In2GaAlN4 (space group Imm2, no. 44), (001) biaxial strain, ε∥ = +2%, ε⊥ = 0; HSE; calculated VBM–CBM gap 1.23 eV
Rb2PdO2 (space group Immm); MACE-MPA-0 (machine-learned potential) (remark: without LO-TO splitting); highest-frequency Γ mode without LO–TO splitting 408 cm-1
Ti3MoAl2 (space group P-3m1, no. 164), uniaxial [0001] strain of -0.75%; GGA-PBEsol (remark: doubtful: the average over energy may be far from the value at the Fermi level itself, and can even change the other way); near-Fermi-level density of states (DOS, window half-width ≈ 0.2 eV) 0.446 states/eV per atom
LaYAl2O6 (space group Imm2, no. 44), uniaxial [100] strain of -1.6%; GGA-PBEsol; volume per atom 10.4 Å³ per atom
Pb3ZrTi2O9 (space group Cm, no. 8); r²SCAN; directionally averaged hole effective mass (harmonic mean) 0.576 m_0
Pb2CdSnS4 (space group Imm2, no. 44); r²SCAN; near-Fermi-level density of states (DOS, window half-width ≈ 0.4 eV) 0.041 states/eV per atom; ΔE relative to the P4mm configuration 7.387 meV per atom
CaCoF5 (space group C2/m); r²SCAN; lattice parameter a 7.558 Å; unit cell dimension b 8.123 Å; c-axis lattice parameter 7.559 Å; D_calc 3.167 g/cc; average nearest-neighbor distance 1.935 Å; angle between the a and c axes of the conventional cell 118.8 °
LaZnAl2Sn (space group I4mm, no. 107); PET-OMAD-S (machine-learned potential); ΔHf -0.35 eV per atom
CdCoF5 (space group Immm, no. 71), opposite spins on successive (110) layers; r²SCAN; calculated VBM–CBM gap 1.25 eV
Sr5CaO6 (space group C2/m, no. 12); GGA-PBEsol; calculated VBM–CBM gap 3.18 eV
KNaLiNiO2 (space group I-4m2, no. 119); GGA-PBEsol; near-Fermi-level density of states (DOS, window half-width ≈ 0.2 eV) 0.754 states/eV per atom; spin polarization near EF -100 %; largest on-site spin moment 0.730 Bohr magnetons
Y8C2BiP3 (space group Amm2, no. 38); HSE; calculated VBM–CBM gap 0.00 eV
FeMnS3 (space group P21/m, no. 11); AM05; near-Fermi-level density of states (DOS, window half-width ≈ 0.2 eV) 0.772 states/eV per atom; spin polarization near EF -35.25 %; largest on-site spin moment 2.277 Bohr magnetons
Sb2O5 (space group Cmmm, no. 65); SevenNet-0 (machine-learned potential); ΔHf -1.22 eV per atom; vs experimental value: Sb2O5 (C2/c): formation enthalpy -1.439 eV/atom (298 K)
Pb2MgZnTe4 (space group Pm, no. 6); MS2; directionally averaged hole effective mass (harmonic mean) 0.495 m_0
CaAgZnSi2 (space group I-4m2); r²SCAN; incompressibility 82 GPa
BaFe4O7 (space group P63/m, no. 176), uniaxial [1-100] strain of +0.75%; GGA-PBEsol (remark: not the ground state); net spin moment 1.00 μ_B/atom
Ni9GaGe2 (space group I4/mmm, no. 139), I4/mmm atomic arrangement with 56% mixed pairs; SevenNet-l3i5 (machine-learned potential); ΔHf -0.29 eV per atom
Ta2PdNi3Al2 (space group P3m1, no. 156); PET-OMat-S (machine-learned potential); lowest Γ-point phonon frequency excluding acoustic modes (imaginary reported as negative) 102.4 cm-1
Cs4RbCuSb2 (space group R-3m, no. 166), uniaxial [1-100] strain of +2%; GGA-PBEsol; volume per atom 42.3 Å³ per atom
MnFeZrGe2 (space group I-4m2, no. 119), +1% equibiaxial strain in (110); GGA-PBEsol; calculated VBM–CBM gap 0.00 eV
MgGa2Te4 (space group I422, no. 97); GGA-PBEsol; ΔHf -0.31 eV per atom
Zr10CrW (space group P-1, no. 2); PBEsol+DMFT; largest paramagnetic-state d-shell local moment at long times 0.768 Bohr magnetons; max. instantaneous d moment 2.125 Bohr magnetons; m*/m_band 1.093
MgCoPt2B (space group P4/mmm, no. 123), cell parameters taken from MgCoNi2B; GGA-PBEsol; incompressibility 409 GPa